Crystal & System & Functional & Remark & Voronoi atomic spin population ρ [electrons] \\
\hline
Si & point defect In$_{Si}$, charge 0, spin 1/2, about Cs symmetry, nucleus: Si with 4 Si at 2.34 to 2.36 Å, 6.16 Å from the atom with the most spin & DD-PBE0 on HSE06 geometries & the cell is far too small for this state & 0.017 \\